## Cu substituting for Sc at the Σ5 (310)[001] symmetric tilt grain boundary in L12 Al3Sc, 0.95 solute atoms per nm²
GGA-PBEsol results
remark: not checked against measurements
segregation energy relative to the equivalent site in bulk Al3Sc (negative if bound), most stable site: -0.91 eV